DFT results

Q: What does r2SCAN molecular dynamics give for the recoil ejection of AsH from the surface of OH/H-terminated GaAs(110) surface, with one OH atop every topmost Ga and one H atop every topmost As (kick along the outward normal to the group AsH as a whole, which has 3 As-Ga bonds to the surface and whose As lies 2.08 Å below the highest atom, 1.35 nm² cell at 0 K, one trajectory after a recoil of 8.669 eV)?
A: The net spin moment inside the atomic spheres of the AsH at 11.8 fs is 0.00 Bohr magnetons, the net spin moment inside the atomic spheres of the AsH at 23.8 fs is 0.00 Bohr magnetons, the net spin moment inside the atomic spheres of the AsH at 35.8 fs is 0.00 Bohr magnetons, the net spin moment inside the atomic spheres of the AsH at 51.66 fs is 0.00 Bohr magnetons, the net spin moment inside the atomic spheres of the AsH at 69.79 fs is 0.00 Bohr magnetons and the net spin moment inside the atomic spheres of the AsH at 93.94 fs is 0.62 Bohr magnetons.